Simulation summary

Compound, Functional, Energy from the start [eV]
"Si with 2 O and 1 S added and 1 host atom(s) removed (charge state +2, configuration 280280)", PBEsol, -0.74